DFT results

single Ca atom on freestanding 1H-phase WSe₂ monolayer with two Se vacancies on opposite faces at nearest sites, at the transition state for passing through | r2SCAN+rVV10 | deformation energy of the sheet: 4.70 eV
lone ruthenium (Ru) atom on free-standing pristine monolayer 1H-MoS₂, lattice stretched 4% in both in-plane directions, at the transition state for passing through | r2SCAN+rVV10 | deformation energy of the sheet: 5.19 eV
isolated Co atom on a suspended pristine 1T-HfSe₂ monolayer, at the transition state for passing through | r2SCAN+rVV10 | deformation energy of the sheet: 1.95 eV
one Ru atom on a substrate-free 1T-HfS₂ single layer with an isolated S vacancy in the upper atomic plane of S, at the transition state for passing through | r2SCAN+rVV10 | deformation energy of the sheet: 1.60 eV